Computed values

compound; system; functional; remark; ¹⁷O QCC (C_Q) [MHz]
amorphous multicomponent oxide with In, Ga and Zn cations in a mole ratio of 4:1:1; O atom (bonded to 3 In and 1 Ga at 1.93 to 2.28 Å), defect-free, melt-quenched sample 6; HSE06 on r2SCAN geometries; "such values missed their lab check; a learned potential made the glass; the sign means little, as η is near 1"; 2.30